the reaction (CH3)3CNH2* → CH3C(CH2)(CH3)NH2* + H* on Mo(110) precovered with 5.3 Br per nm², 1.12 nm² cell; harmonic transition-state theory on rev-vdW-DF2 (remark: this method missed its lab check on clean surfaces' barriers; the layer rearranges into a higher form than its reference, and a lower one may exist; any barrier to entering the layer is left out; may be too fast, as any rise to the separated fragments isn't counted); log10 of the reaction probability per collision from the gas (300 °C, if the layer doesn't block it): -3.3